Calculated properties

| Compound | Space group | Case | Method | Remark | Ionization potential (semilocal DFT) [eV] | Electron affinity χ from a semilocal functional [eV] |
|---|---|---|---|---|---|---|
| CsK3Si2As4 | C2/m | (0 0 1) slab | r2SCAN+rVV10 | about 0.9 eV more on a face of like energy | 1.66 | 0.36 |
| lutetium yttrium copper oxide (LuYCu2O4) | R-3m | (10-14) slab, against: GaAs | r2SCAN+rVV10 | - | 4.70 | 1.92 |
| lithium bismuth tantalum oxide (Li2BiTaO6) | R3 | (10-10) slab | r2SCAN+rVV10 | from the mean of two faces 0.7 eV apart; a learned potential puts a cut that couldn't be used 0.31 J/m² lower | 7.63 | 5.62 |
| cesium magnesium selenide (Cs4MgSe3) | P-1 | (1 0 0) slab | r2SCAN+rVV10 | about 0.8 eV less on a face of like energy | 3.73 | 1.09 |